r2SCAN gives GaMg5 in No. 38 an avg. Bader vol. (Mg) of 15.0 Å3 and an avg. Bader vol. (Ga) of 40.8 Å3.

r2SCAN gives PbCdKRb in No. 40 an avg. Bader vol. (Rb) of 34.1 Å3, an avg. Bader vol. (K) of 27.8 Å3, an avg. Bader vol. (Cd) of 42.0 Å3 and an avg. Bader vol. (Pb) of 60.1 Å3.

r2SCAN gives V3TlO8 in No. 11 an avg. Bader vol. (Tl) of 29.4 Å3, an avg. Bader vol. (V) of 6.8 Å3 and an avg. Bader vol. (O) of 14.3 Å3.

r2SCAN gives Al2Ni4Zr in No. 11 an avg. Bader vol. (Zr) of 13.0 Å3, an avg. Bader vol. (Ni) of 16.3 Å3 and an avg. Bader vol. (Al) of 6.9 Å3.

r²SCAN+rVV10 gives InCe2K2S6 in No. 12 an avg. Bader vol. (K) of 22.0 Å3, an avg. Bader vol. (Ce) of 19.2 Å3, an avg. Bader vol. (In) of 15.8 Å3 and an avg. Bader vol. (S) of 33.8 Å3.

r2SCAN predicts that Ag2Cu15La2 in No. 166 has an avg. Bader vol. (La) of 20.5 Å3, an avg. Bader vol. (Cu) of 13.6 Å3 and an avg. Bader vol. (Ag) of 16.5 Å3.

r2SCAN predicts that NbYC2 in No. 62 has an avg. Bader vol. (Y) of 13.4 Å3, an avg. Bader vol. (Nb) of 12.1 Å3 and an avg. Bader vol. (C) of 15.1 Å3.

r2SCAN predicts that La2Sr3N4 in No. 12 has an avg. Bader vol. (Sr) of 19.5 Å3, an avg. Bader vol. (La) of 27.1 Å3 and an avg. Bader vol. (N) of 20.5 Å3.

r2SCAN predicts that AgCu4Pd5 in No. 123 has an avg. Bader vol. (Pd) of 15.8 Å3, an avg. Bader vol. (Cu) of 10.9 Å3 and an avg. Bader vol. (Ag) of 15.8 Å3.

r²SCAN+rVV10 gives CaInBi in Cmcm an avg. Bader vol. (Ca) of 16.0 Å3, an avg. Bader vol. (In) of 30.5 Å3 and an avg. Bader vol. (Bi) of 49.9 Å3.

r2SCAN gives Heusler SnNbNi2 an avg. Bader vol. (Ni) of 13.2 Å3, an avg. Bader vol. (Nb) of 14.1 Å3 and an avg. Bader vol. (Sn) of 17.6 Å3.

r2SCAN predicts that GaCoGe in No. 216 has an avg. Bader vol. (Co) of 13.2 Å3, an avg. Bader vol. (Ga) of 13.7 Å3 and an avg. Bader vol. (Ge) of 16.7 Å3.